First-principles data

When a trigonal Sc$_2$HfIr$_2$(11$\bar{2}$0) slab in P$\bar{3}$m1 (4.5 Å film) is calculated with vdW-DF3-opt2 (remark: doubtful: it includes the strain energy of another functional's geometry), the surface energy σ is 1.75 J/m2.
When a tetragonal Cs$_2$PtHgBr$_6$(1 0 0) slab in I4/mmm (15.6 Å film) is calculated with r²SCAN, the surface energy σ is 0.16 J/m2.
We ran GGA-PBEsol on a trigonal InGeO$_3$(10$\bar{1}$0) slab in P$\bar{3}$1m (13.9 Å film) and found that its surface energy σ is 1.04 J/m2.
When the (11-20) surface of SrSnTeO6 in P312 (8.0 Å film) is calculated with r²SCAN, the surface energy σ is 1.37 J/m2.